Computed values

Q: What does HSE give for the (0 1 0) AlBN2 surface (Pmc21) (thickness t = 20.1 Å)?
A: The electron affinity (EA) is 2.88 eV.

Q: What does GGA-PBE give for a (1 0 0) slab of lanthanum orthotantalate (LaTaO4) (I-4m2) (thickness t = 6.0 Å)?
A: The electron affinity (EA) is 3.27 eV.